Computed values

Within an estimate of Ce³⁺'s light (r2SCAN+U ΔSCF and a learned potential's force constants), Ca3Al2Si3O12 (Ia-3d, #230) is found to have an estimated Stokes shift of the Ce³⁺ emission of 0.24 eV and an estimated PL linewidth of each Ce(III) doublet component at T = 300 K of 213 meV.